{"compound": "orthorhombic Sc₅Sb₄Se", "space_group": "Immm", "method": "r2SCAN", "reflectance (450 nm) [%]": 42, "reflectance (550 nm) [%]": 43, "reflectance (633 nm) [%]": 41, "reflectance (650 nm) [%]": 41}
{"compound": "monoclinic Sn₄SbTe₂S", "space_group": "P2/m", "method": "r²SCAN+rVV10", "reflectance (450 nm) [%]": 71, "reflectance (550 nm) [%]": 71, "reflectance (633 nm) [%]": 70, "reflectance (650 nm) [%]": 70}
{"compound": "orthorhombic Mg₅Au", "space_group": "Cmcm", "method": "r2SCAN", "reflectance (450 nm) [%]": 84, "reflectance (550 nm) [%]": 84, "reflectance (633 nm) [%]": 85, "reflectance (650 nm) [%]": 85}
{"compound": "anti-CdI2-type dititanium oxide", "method": "r2SCAN", "reflectance (450 nm) [%]": 44, "reflectance (550 nm) [%]": 50, "reflectance (633 nm) [%]": 53, "reflectance (650 nm) [%]": 53}
{"compound": "orthorhombic TbPdGa", "space_group": "Pnma", "method": "r2SCAN", "reflectance (450 nm) [%]": 42, "reflectance (550 nm) [%]": 51, "reflectance (633 nm) [%]": 60, "reflectance (650 nm) [%]": 61}
{"compound": "ZrTi5Ru6", "space_group": "Immm", "method": "r2SCAN", "reflectance (450 nm) [%]": 62, "reflectance (550 nm) [%]": 58, "reflectance (633 nm) [%]": 58, "reflectance (650 nm) [%]": 58}
{"compound": "orthorhombic Sr₂Ni₃Ge₅", "space_group": "Ibam", "method": "r2SCAN", "reflectance (450 nm) [%]": 40, "reflectance (550 nm) [%]": 45, "reflectance (633 nm) [%]": 53, "reflectance (650 nm) [%]": 54}
{"compound": "Mg4Ni5Bi4", "space_group": "R3m", "method": "r2SCAN", "reflectance (450 nm) [%]": 52, "reflectance (550 nm) [%]": 42, "reflectance (633 nm) [%]": 36, "reflectance (650 nm) [%]": 37}
{"compound": "tetragonal TiZnAl₆", "space_group": "P4/mmm", "method": "r2SCAN", "reflectance (450 nm) [%]": 70, "reflectance (550 nm) [%]": 71, "reflectance (633 nm) [%]": 69, "reflectance (650 nm) [%]": 69}
{"compound": "orthorhombic CaAgAu₃", "space_group": "Cmcm", "method": "r2SCAN", "reflectance (450 nm) [%]": 54, "reflectance (550 nm) [%]": 59, "reflectance (633 nm) [%]": 67, "reflectance (650 nm) [%]": 68}
{"compound": "orthorhombic La₂Zn₃Ga₅", "space_group": "Ibam", "method": "r2SCAN", "reflectance (450 nm) [%]": 58, "reflectance (550 nm) [%]": 59, "reflectance (633 nm) [%]": 58, "reflectance (650 nm) [%]": 57}
{"compound": "tetragonal HfZr₂Ni₉", "space_group": "P4/mmm", "method": "r2SCAN", "reflectance (450 nm) [%]": 60, "reflectance (550 nm) [%]": 68, "reflectance (633 nm) [%]": 61, "reflectance (650 nm) [%]": 61}
{"compound": "tetragonal HfIr₂", "space_group": "I4₁/amd", "method": "r2SCAN", "reflectance (450 nm) [%]": 53, "reflectance (550 nm) [%]": 53, "reflectance (633 nm) [%]": 53, "reflectance (650 nm) [%]": 52}
{"compound": "rhombohedral Ag₄Bi₃GeTe₈", "space_group": "R3̄m", "method": "r²SCAN+rVV10", "reflectance (450 nm) [%]": 74, "reflectance (550 nm) [%]": 72, "reflectance (633 nm) [%]": 67, "reflectance (650 nm) [%]": 66}
{"compound": "CaPt12B6", "space_group": "R-3m", "method": "r2SCAN", "reflectance (450 nm) [%]": 48, "reflectance (550 nm) [%]": 52, "reflectance (633 nm) [%]": 52, "reflectance (650 nm) [%]": 52}
{"compound": "monoclinic Ti₂IrTe₆", "space_group": "C2/m", "method": "r²SCAN+rVV10", "reflectance (450 nm) [%]": 40, "reflectance (550 nm) [%]": 38, "reflectance (633 nm) [%]": 43, "reflectance (650 nm) [%]": 43}
{"compound": "tetragonal CaMn₂Si₂C", "space_group": "P4/mmm", "method": "r2SCAN", "reflectance (450 nm) [%]": 46, "reflectance (550 nm) [%]": 51, "reflectance (633 nm) [%]": 57, "reflectance (650 nm) [%]": 57}
{"compound": "trigonal Sc₂MgZr₂", "space_group": "P3̄m1", "method": "r2SCAN", "reflectance (450 nm) [%]": 62, "reflectance (550 nm) [%]": 59, "reflectance (633 nm) [%]": 57, "reflectance (650 nm) [%]": 58}
{"compound": "monoclinic MgIn₂", "space_group": "P2/m", "method": "r2SCAN", "reflectance (450 nm) [%]": 88, "reflectance (550 nm) [%]": 88, "reflectance (633 nm) [%]": 88, "reflectance (650 nm) [%]": 88}
{"compound": "orthorhombic Mg₅Pt", "space_group": "Pmma", "method": "r2SCAN", "reflectance (450 nm) [%]": 79, "reflectance (550 nm) [%]": 81, "reflectance (633 nm) [%]": 85, "reflectance (650 nm) [%]": 85}
{"compound": "orthorhombic Au₃SiBi", "space_group": "Imma", "method": "r2SCAN", "reflectance (450 nm) [%]": 61, "reflectance (550 nm) [%]": 62, "reflectance (633 nm) [%]": 61, "reflectance (650 nm) [%]": 61}
{"compound": "La6CP2S3", "space_group": "C2/m", "method": "r²SCAN+rVV10", "reflectance (450 nm) [%]": 26, "reflectance (550 nm) [%]": 23, "reflectance (633 nm) [%]": 18, "reflectance (650 nm) [%]": 17}
{"compound": "trigonal Ba₃Pt₂Zn₂As₄", "space_group": "P3̄m1", "method": "r²SCAN+rVV10", "reflectance (450 nm) [%]": 31, "reflectance (550 nm) [%]": 34, "reflectance (633 nm) [%]": 39, "reflectance (650 nm) [%]": 39}
{"compound": "rhombohedral Ca₂Ag₃", "space_group": "R3̄m", "method": "r2SCAN", "reflectance (450 nm) [%]": 65, "reflectance (550 nm) [%]": 71, "reflectance (633 nm) [%]": 75, "reflectance (650 nm) [%]": 75}